DFT results

Calculations on orthorhombic GaAl2As3 in Imm2 ((001)-plane biaxial strain: +3%, cell clamped out of plane) with DFT-PBEsol yield a hole mass (harmonic mean over directions) of 0.138 m_e and a mean in-plane stress, positive in tension of 4.257 GPa.
With optB86b-vdW, we obtain for Sn3SiC4 in P-43m a hole mass (harmonic mean over directions) of 0.536 m_e.
Calculations on anatase-type SnO2 in I41/amd with DFT-PBE yield a hole mass (harmonic mean over directions) of 3.723 m_e.
With DFT-PBEsol, we obtain for tetragonal In2GaAlP4 in P-4m2 ((001) biaxial strain, ε = +1%) a hole mass (harmonic mean over directions) of 0.205 m_e, an energy relative to the unstrained cell of 1.455 meV/atom and a mean in-plane stress, positive in tension of 1.042 GPa.
With DFT-r2SCAN, we obtain for monoclinic Sc2TaNbO8 in P2 (+2.25% [010]/[100] shear strain) (remark: doubtful) a hole mass (harmonic mean over directions) of 2.740 m_e.
With PBE+D4, we obtain for monoclinic Cs2LiGaH4F2 in C2/m (+2% strain along the [001] axis, no transverse cell relaxation) a hole mass (harmonic mean over directions) of 1.032 m_e.
Calculations on tetragonal LaBiAl2O6 in P4/nbm with r²SCAN+rVV10 yield a hole mass (harmonic mean over directions) of 1.048 m_e.
With revTPSS, we obtain for cubic NaMgLaMoO6 in F-43m (remark: doubtful) a hole mass (harmonic mean over directions) of 1.522 m_e.